First-principles data

Q: What does the study of a defect (r2SCAN, against HSE06's band edges) give for Cu$_\text{i}$ in Ag$_2$CdSnTe$_4$ (I$\bar{4}$2m, no. 121)?
A: The energy of formation of the defect with the Fermi energy at the gap centre, in the growth limit that favours it is 0.75 eV and the interstitial E$_f$ at E$_F$ = E$_g$/2 (elemental chemical potential) is 0.60 eV.

Q: What does r²SCAN give for Sc6Sb5Se (C2/m)?
A: The cell volume per atom is 25 Å³/atom.